Simulation summary

diamond-cubic Ge (space group Fd-3m), interstitial F next to interstitial O, at the measured lattice, charge -1, atom: Ge with 1 O at 1.79 Å, 1 F at 2.13 Å and 3 Ge at 2.42 to 2.48 Å, 1.8 Å from the defect; r2SCAN ΔSCF (remark: such values missed their lab check; one k-point can split like atoms by about 0.3 eV; it made Ge-O's shifts about four times too small); change in germanium 2p binding energy from its perfect-crystal value -0.07 eV
gas-phase reaction e + Ti(SiH3)Cl3 → Ti(SiH3)Cl2 + Cl⁺ + 2e; r2SCAN-D4//ωB97X-D3(BJ) (remark: not checked against measurements); thermochemical threshold E_th(0 K) 17.57 eV
BCl2 adsorbed on Mo(111); rev-vdW-DF2; nearest surface Mo distance from adsorbate Cl 2.56 Å; nearest surface Mo distance from adsorbate B 2.15 Å; longest Cl-B bond length in the adsorbate 1.90 Å
chalcopyrite TlCuSe2, r2SCAN structure; LAK + Boltzmann transport with a constant mean free path (remark: not checked against measurements; its Fermi surface is small, so slight doping could change this greatly; it has a gap, or nearly one, in some functional, so may be no metal); orbital contribution to the transverse MR ratio (3-axis avg., B·λ = 100 T·nm) 6.7 %; orbital contribution to the transverse MR ratio (3-axis avg., B·λ = 1000 T·nm) 290 %; longitudinal orbital MR (three-axis average, field × mean free path = 100 T nm) 1.1 %; longitudinal orbital MR (three-axis average, field × mean free path = 1000 T nm) 9.4 %
gaseous W(vinyl)Cl5, name: pentachloro(vinyl)tungsten; ωB97X-D3(BJ); centre-to-ligand W–C distance 2.094 Å; minimum W–Cl distance between central atom and ligand 2.265 Å; maximum W–Cl distance (central atom to ligand) 2.324 Å; smallest carbon–tungsten–chlorine angle 80 deg; largest carbon–tungsten–chlorine bond angle 161 deg; smallest Cl–W–Cl valence angle 81 deg
amorphous mixed oxide of indium, gallium and zinc in the atomic proportions 2:1:3, Zn atom (neighbours O at 1.98, 2.00 and 2.02 Å; H at 1.59 Å; nearest metal In at 2.87 Å; 1.59 Å from the defect) at an O vacancy holding one H (charge +1; as H on metal; the missing O was bonded to 1 In and 2 Zn; nearest metals Zn at 2.0 Å, Zn at 2.2 Å, In at 2.5 Å, Zn at 3.0 Å and In at 3.1 Å); r2SCAN ΔSCF (remark: not checked against measurements; a learned potential made the glass; without the cell's charged background, about 0.2 eV higher per unit of positive charge); core-electron binding energy shift ΔCEBE of Zn 2p from the Zn mean in the defect-free film 0.44 eV
La in place of Hf at the 180° domain wall on (010) in polar orthorhombic (Pca21) HfO2, with the tetragonal pattern kept and the polar layers in register, charge -1, defect at (0, 0, 0) of the non-polar parent's cell, one defect per 53 Å² of wall, wall moving with oxygen staying in its cation tetrahedron; PBEsol on r2SCAN+rVV10 geometries (remark: not checked against measurements; uncorrected for its images' field, which can attract the wall); domain-wall step barrier through the defect, easier direction 0.032 eV; activation energy for the domain wall to step through the defect (harder direction) 0.429 eV; maximum cumulative energy rise as the domain wall passes the defect, easier direction 0.480 eV; maximum cumulative energy rise as the domain wall passes the defect, harder direction 0.649 eV
amorphous SiO2 with 4.1 OH per nm², MoF6 adsorbed on a full inhibitor layer of acetic acid (bound by AcOH + OH* → C2H3O2* + H2O; 3.4 per nm²), 1.45 nm² cell; HSE06-D3(BJ)//r2SCAN+rVV10 (remark: not checked against measurements; one patch of a glass that a learned potential made; the slab has a lower form); E_ads of the molecule (negative = bound) -0.36 eV
iridium (space group Fm-3m), freestanding 1.09-nm-thick (110)-oriented thin film, 8 atomic layers, with 9.5 N atoms/nm² adsorbed in an ordered layer on the top face, 300 K, current along [1-10]; RPBE on rescaled r2SCAN geometries (remark: not checked against measurements); ballistic conductance per unit width at E − E_F = -0.2 eV 20.4 G₀/nm; ballistic conductance per unit width at E − E_F = -0.1 eV 19.6 G₀/nm; ballistic conductance per unit width at E − E_F = +0.1 eV 19.9 G₀/nm; ballistic conductance per unit width at E − E_F = +0.2 eV 19.0 G₀/nm
wurtzite AlN with oxygen substituted on 6.25% of anion sites and a compensating cation-vacancy concentration of 2.08% of cation sites, (0001) film at 0% biaxial strain, Al47N45O3 cell, single domain; LDA (remark: the same calculation in r2SCAN+rVV10 missed its lab check); d33,f along the film normal 4.59 pm/V
fragmentation of the vapor-phase pyridine complex ZnCl2(C5H5N) on electron capture into Cl⁻ and ZnCl(C5H5N), py: pyridine; ωB97M-V//ωB97X-D3(BJ) (remark: not checked against measurements); thermochemical threshold E_th(0 K) 1.20 eV
amorphous HfO2 with 6.7 OH/nm², reaction O-H* + MoCl5 → O-MoCl4* + HCl at a full inhibitor layer of butylphosphonic acid (bound by BuPO3H2 + OH* → PC4H10O3* + H2O; 3.3 per nm²), less one molecule per cell,, 1.19 nm² cell, gas at 10 Pa; transition-state theory on rev-vdW-DF2//r2SCAN+rVV10 (remark: not checked against measurements; from a constrained structure, not a true saddle; one patch of a glass that a learned potential made; with estimated vibrations); Arrhenius E_a of the reaction from the adsorbed state at 400 °C 0.55 eV; log10 k_fwd (k_fwd in s⁻¹, adsorbed reactant) at 400 °C 9.1; log10 of the reaction probability at 400 °C -1.5
gas-phase proton-transfer reaction WCl5 + HI → WCl4I + HCl; transition-state theory with Eckart tunneling on ωB97M-V//ωB97X-D3(BJ) (remark: this method missed its lab check on rates; strong spin-orbit coupling is left out); log10 k_HPL at 100 °C (k in cm³/molecule/s) -16.8; log10 k_HPL at 200 °C (k in cm³/molecule/s) -16.1; log10 k_HPL at 300 °C (k in cm³/molecule/s) -15.5; log10 k_HPL at 400 °C (k in cm³/molecule/s) -15.1
SiHCl2* on TiSi2(131) (C54 phase, Si/Ti termination, cell with a < b < c); r2SCAN+rVV10//rev-vdW-DF2 (remark: the same calculation in rev-vdW-DF2 missed its lab check; some starts fell apart, so it may be short-lived); E_f [HCl(g)/SiH4(g)/H2(g) reference] -3.55 eV
amorphous Al2O3 with 7.2 OH/nm², reaction O-H* + MoCp2H2 → O-MoH2(C5H5)* + CpH (MoCp2H2 = bis(cyclopentadienyl)dihydridomolybdenum) at a full inhibitor layer of acetylacetone (enol) (bound by Hacac + OH* → C5H7O2* + H2O; 3.6 per nm²), 1.11 nm² cell; HSE06-D3(BJ)//r2SCAN+rVV10 (remark: not checked against measurements; from a constrained structure, not a true saddle; one patch of a glass that a learned potential made; the slab has a lower form); ΔE‡ relative to the separated reactants 4.46 eV; E_TS − E_IS, with the adsorbed state as initial state (IS) 5.13 eV; transition-state destabilization by the inhibitor (positive if raised), inhibited minus uninhibited surface at their respective best sites 3.81 eV
clean GaN(10-10), reaction Sc (adatom) + Ga (top layer) → Sc (top layer) + Ga (adatom) (incorporation of an adatom), 1.32 nm² cell; HSE06-D3(BJ)//r2SCAN+rVV10 (remark: not checked against measurements); incorporation energy E_inc, negative for favourable incorporation -1.75 eV